Computed values

## CaZn2Al2 in I4/mmm
anisotropic Eliashberg theory in PBEsol results
superconducting transition temperature from anisotropic Eliashberg theory: 0.0 K